formula	space group	case	functional	remark	result
MgO	Ibam	S substituting for O (site 1 of 3), 1 in 24	r2SCAN	-	unit-cell edge length a 6.154 angstrom; length of lattice vector b 21.60 angstrom; unit-cell parameter c 4.228 angstrom; mean distance between the dopant and its 5 nearest neighbours 2.291 angstrom; lattice volume change on a per-atom basis 3.636 %
Ti2Nb2C3N	R-3m	-	r2SCAN	-	E_form -1.10 eV atom⁻¹
Pd9In2Sb	P4/mmm	substitutional cadmium impurity at the indium site, 1 out of 8	HSEsol	-	density of states N(E) averaged over approximately EF ± 0.4 eV 0.388 states/eV per atom
TiMoN	I41md	-	MACE-MPA-0 (machine-learned potential)	-	elastic modulus C44 100.3 GPa; Hill-averaged Poisson ratio 0.325; longitudinal sound velocity vl (polycrystalline) 7.069 km s⁻¹; polycrystalline transverse sound velocity 3.598 km s⁻¹; θD^el 522.1 K
InGa3N3As	Cm	P substituting for N (next to 3 Ga and 1 In), 1 in 12	PBEsol	-	substitution energy E_sub -0.10 eV
IrCuIn4	Fmmm	neutral indium-on-iridium antisite defect, 24-atom supercell, elemental reference states	HSE06	doubtful: it includes the strain energy of another functional's geometry	E_form 1.60 eV
Zr2TiGa2	P4/mbm	-	r2SCAN+SOC	-	magnetization M 0.44 μ_B/atom
La2Ni3P4	P-4m2	neutral vacancy on the phosphorus sublattice (3-fold site), 36-atom supercell	LDA	-	density of states N(E) averaged over approximately EF ± 0.4 eV 0.443 states/eV per atom